Computed values

Crystal	Case	Functional	Remark	Result
near-interface As dangling bond backed by Al, Ga and In (one each) in an Al2O3 on As-terminated In0.5Ga0.5As(001) stack	1.0 Å into the In0.5Ga0.5As from interface 2, the lower As-terminated (001) face of In0.5Ga0.5As against Al2O3, total charge +1, reaction: As-H + H in a bond of the channel → bare As + H2	HISS	one path at one site in one model; the bonds that change differ from those named; more than one step, with one saddle converged; a lower spin state wasn't relaxed; not checked against measurements	ETS − EIS 2.49 eV; reverse reaction barrier 0.90 eV
regular Si-O bond near the interface of SiO2 on the polar faces of 4H-SiC	1.7 Å into the amorphous SiO2 from interface 1, the Si face, (0001), of 4H-SiC against SiO2, total charge 0, reaction: Si-O + H2 → Si-H + H-O	r²SCAN	one path at one site in one model; not checked against measurements	ETS − EIS 3.03 eV; reverse reaction barrier 1.14 eV; energy of reaction (final minus initial state) 1.90 eV
a regular Ga-O bond near the interface of amorphous SiO2 on β-Ga2O3(-201)	0.0 Å into the β-Ga2O3 from interface 1, total charge 0, reaction: Ga-O + H2 → Ga-H + H-O	RPBE	one path at one site in one model; the bonds that change differ from those named; not checked against measurements	ETS − EIS 0.06 eV; reverse reaction barrier 1.00 eV; energy of reaction (final minus initial state) -0.93 eV
near-interface V_N, Si3N4 on the polar faces of GaN	1.4 Å into the GaN from interface 1, the Ga face, (0001), of GaN against Si3N4, total charge +1, reaction: the N vacancy + H2 → 2 H on its cations	r²SCAN	one path at one site in one model; the start is hardly a minimum; not checked against measurements	ETS − EIS 0.01 eV; energy of reaction (final minus initial state) -1.97 eV
intact In–O bond close to the interface between amorphous SiO2 and the amorphous InGaZnO4 beneath it (model 2)	0.4 Å into the amorphous SiO2 from interface 1, total charge 0, reaction: In-O + H2O → In-OH + H-O	r²SCAN+rVV10	one path at one site in one model; the bonds that change differ from those named; an end point may not be fully relaxed; the start differs between HSE06 and r2SCAN; not checked against measurements	ETS − EIS 1.45 eV
an O vacancy near the interface of Si4O5N2 on Si(001)	0.3 Å into the amorphous Si4O5N2 from interface 1, total charge 0, reaction: Si-Si + HCl → Si-Cl + H-Si	r²SCAN	one path at one site in one model; not checked against measurements	ETS − EIS 1.62 eV; reverse reaction barrier 1.56 eV; energy of reaction (final minus initial state) 0.06 eV
a Si dangling bond (backed by three Si) near the interface of HfSiO4 on Si(001)	0.5 Å into the Si from interface 2, the lower (001) face of Si against HfSiO4, total charge +1, reaction: Si-H + H on an anion → bare Si + H2	HSE	one path at one site in one model; the H2 is bound to the site; the reactants have a lower arrangement; this method missed its lab check	ETS − EIS 1.20 eV; energy of reaction (final minus initial state) 1.14 eV
defect-free O site near the all-amorphous interface of Al2O3 on InGaZn4O7	2.2 Å into the amorphous InGaZn4O7 from interface 1, total charge +1, reaction: O-H → H on another O, sought towards the channel's middle	HISS	one path at one site in one model; not checked against measurements	ETS − EIS 0.25 eV; reverse reaction barrier 1.12 eV; energy of reaction (final minus initial state) -0.87 eV